First-principles data

Formula; Symmetry; System; Method; Remark; Result
Mg3Ir2ZnSi2; P3m1; Cu substituting for Mg (next to 4 Ir, 4 Mg and 3 Si), 1 in 12; r²SCAN; -; density of states within about 0.4 eV of the Fermi level 0.289 states/eV per atom
monoclinic Ti8C3N4; C2/m; neutral missing Ti atom (next to 3 C and 2 N), supercell of 30 atoms; OFR2; -; density of states within about 0.4 eV of the Fermi level 0.322 states/eV per atom
A15 V3Ge; Pm-3n; Re substituting for V, 1 in 24; rev-vdW-DF2; -; density of states within about 0.4 eV of the Fermi level 1.198 states/eV per atom
Ta6Re6S23Cl; P1; -; r²SCAN+rVV10; -; density of states within about 0.4 eV of the Fermi level 0.239 states/eV per atom
rhombohedral IrRh; R-3m; -; r²SCAN+rVV10; -; density of states within about 0.4 eV of the Fermi level 1.105 states/eV per atom
monoclinic Si11C3; Cm; Sb dopant on a Si site (site 7 of 11), sublattice concentration 1/33; r²SCAN+SOC; -; density of states within about 0.4 eV of the Fermi level 0.141 states/eV per atom
L12 PtCu3; -; -; DFT-LDA; -; density of states within about 0.4 eV of the Fermi level 0.513 states/eV per atom
tetragonal HfPt9Zn2; P4/mmm; Pd dopant on a Pt site (site 3 of 4), sublattice concentration 1/18; HSEsol; -; density of states within about 0.4 eV of the Fermi level 0.541 states/eV per atom
orthorhombic Mn2Ni5Si; Pbam; Fe dopant on a Mn site, sublattice concentration 1/8; GGA-PBEsol; -; "density of states within about 0.4 eV of the Fermi level 0.699 states/eV per atom; spin polarisation near the Fermi level -26.17 %; net spin moment of the cell 36.8 μB; largest spin moment on one atom 3.272 μB"
tetragonal Pt2CuAl; P4/mmm; Au dopant on a Cu site, sublattice concentration 1/8; HSE; -; density of states within about 0.4 eV of the Fermi level 0.168 states/eV per atom
tetragonal Co3GaAl2; P4/mmm; Cu dopant on a Ga site, sublattice concentration 1/4; HSE; -; density of states within about 0.4 eV of the Fermi level 0.155 states/eV per atom
YMnGe; Pnma; neutral Ge vacancy, 24-atom cell; HSE; -; "density of states within about 0.4 eV of the Fermi level 0.527 states/eV per atom; spin polarisation near the Fermi level 0.75 %; net spin moment of the cell 0.436 μB; largest spin moment on one atom 4.355 μB"
hexagonal ScCu2Al3; P6/mmm; -; HSE; -; density of states within about 0.4 eV of the Fermi level 0.243 states/eV per atom
tetragonal Ca2Pt4ZnSi3; P-4m2; neutral antisite Ca on the Zn sublattice, supercell of 40 atoms; SOGGA; -; density of states within about 0.4 eV of the Fermi level 0.508 states/eV per atom
monoclinic Sn6GeSi5; Pm; neutral antisite Si on the Sn sublattice (site 5 of 6), supercell of 24 atoms; GGA-PBEsol; -; density of states within about 0.4 eV of the Fermi level 0.089 states/eV per atom
orthorhombic V12MnAl3; Pmmm; neutral missing Al atom (site 2 of 2), supercell of 32 atoms; r²SCAN; -; density of states within about 0.4 eV of the Fermi level 1.145 states/eV per atom
SnGe11; C222; Pb substituting for Sn, 1 in 4; GGA-PBEsol; -; density of states within about 0.4 eV of the Fermi level 0.060 states/eV per atom
tetragonal Hf4NbN4; I4/m; neutral H at an interstitial site, supercell of 36 atoms; GGA-PBEsol; -; density of states within about 0.4 eV of the Fermi level 0.299 states/eV per atom
orthorhombic Sr2Pt4Ga3Bi; C222; neutral antisite Bi on the Ga sublattice (5-fold site), supercell of 30 atoms; r²SCAN; -; density of states within about 0.4 eV of the Fermi level 0.411 states/eV per atom
tetragonal Au4In3Sb; I4/mmm; neutral missing Au atom (next to 5 In and 1 Sb), supercell of 32 atoms; r²SCAN+SOC; doubtful; density of states within about 0.4 eV of the Fermi level 0.340 states/eV per atom
monoclinic Cu2InSe2S; Cc; neutral missing Se atom (next to 3 Cu and 1 In), supercell of 36 atoms; HSE; -; density of states within about 0.4 eV of the Fermi level 0.336 states/eV per atom
hexagonal Sc2NbB6; P6/mmm; C dopant on a B site, 16.7% C doping; GGA-PBEsol; doubtful: the average over energy may be far from the value at the Fermi level itself, and can even change the other way; density of states within about 0.4 eV of the Fermi level 0.130 states/eV per atom
rhombohedral Al4Zr2C5; R-3m; Pt dopant on an Al site (site 2 of 2), 6.25% Pt doping; GGA-PBEsol; -; density of states within about 0.4 eV of the Fermi level 0.199 states/eV per atom
tetragonal Ba2Cu4GeSb3; P-4m2; neutral antisite Sb on the Cu sublattice (site 1 of 3), supercell of 30 atoms; HSE12; -; density of states within about 0.4 eV of the Fermi level 0.264 states/eV per atom
monoclinic YRh2NiB; P2/m; Cu dopant on a Ni site, sublattice concentration 1/6; GGA-PBEsol; -; density of states within about 0.4 eV of the Fermi level 0.287 states/eV per atom
monoclinic Fe2Pt5Pd5; C2/m; -; HSE12s; -; "density of states within about 0.4 eV of the Fermi level 0.396 states/eV per atom; spin polarisation near the Fermi level -40.64 %; largest spin moment on one atom 3.965 μB"
tetragonal Sc4As2PSe; P4/mmm; -; HSEsol; -; "density of states within about 0.4 eV of the Fermi level 0.183 states/eV per atom; shear modulus (Hill average) 69.75 GPa; Young's modulus (Hill average) 170.4 GPa; energy of mixing from Sc4As3Se and Sc4P3Se in the Pm-3m structure 5.990 meV/atom; Poisson's ratio (Hill average) 0.222; longitudinal speed of sound in a polycrystal 6.427 km/s"
tetragonal HfZr3NbN5; I4mm; neutral antisite Nb on the Hf sublattice, supercell of 50 atoms; r²SCAN+SOC; doubtful: the cells may differ in a second way, such as a distortion that only some of them made, so their differences needn't come from the stated change; density of states within about 0.4 eV of the Fermi level 0.320 states/eV per atom
full-Heusler MnCo2Si; -; Zr dopant on a Co site, sublattice concentration 1/16; r²SCAN; doubtful: the average over energy may be far from the value at the Fermi level itself, and can even change the other way; "density of states within about 0.4 eV of the Fermi level 0.286 states/eV per atom; spin polarisation near the Fermi level 57.76 %"
B2 PdIn; -; Ca dopant on a Pd site, sublattice concentration 1/16; r²SCAN; -; density of states within about 0.4 eV of the Fermi level 0.351 states/eV per atom
orthorhombic SrPdInGa3; Cmcm; -; r²SCAN; -; "density of states within about 0.4 eV of the Fermi level 0.344 states/eV per atom; shear modulus (Hill average) 32.23 GPa; Young's modulus (Hill average) 82.09 GPa; Poisson's ratio (Hill average) 0.273; longitudinal speed of sound in a polycrystal 3.885 km/s; transverse speed of sound in a polycrystal 2.169 km/s"
orthorhombic Ti3Sn; -; -; vdW-DF-C09; -; density of states within about 0.4 eV of the Fermi level 1.155 states/eV per atom